bare Rh(111), surface Rh atom (bonded to 9 Rh, and to O of the adsorbate; 0.1 Å above the adsorbate-free surface's top heavy atom) beside intact adsorbed MeOH, coverage 1.01 per nm² by r2SCAN ΔSCF on r2SCAN+rVV10 geometries => Rh 3d5/2 core-level binding energy (CLBE, Fermi-level reference, aligned to one measured peak) 307.05 eV, Rh 3d5/2 chemical shift referenced to the substrate's own Rh 3d5/2 line -0.17 eV, Rh 3d5/2 CLS in the initial-state approximation, relative to the substrate peak -0.24 eV, final-state component of the Rh 3d5/2 CLS (referenced to the substrate line) 0.07 eV